orthorhombic InAl4Sb5 (indium aluminum antimonide) (Imm2) by PBEsol -> calculated electronic band gap 1.00 eV
LuNi2Si2 (I4/mmm) by HSEsol -> calculated electronic band gap 0.00 eV
hexagonal CaAuAs (calcium gold arsenide) (P-6m2), +4.5% uniaxial strain along [1-100] by GW (G0W0@PBE) -> calculated electronic band gap 0.00 eV
Al4NAs3 (Amm2) by HSE06 -> calculated electronic band gap 0.00 eV